Computed values

Crystal & Case & Functional & Remark & C_Q(⁷¹Ga) [MHz] \\
\hline
InGaZnO4 in a low-density amorphous state at 4.75 g/cm³ & Ga atom (bonded to 4 O; 3.30 Å from the defect) at an O vacancy (charge +2; the missing O was bonded to 1 In and 1 Ga; nearest metals In at 2.4 Å, Ga at 2.5 Å, In at 3.0 Å, Ga at 3.3 Å and Zn at 3.3 Å) & LAK on r2SCAN geometries & such values missed their lab check; a learned potential made the glass; includes a lasting rearrangement of the glass & 28.5 \\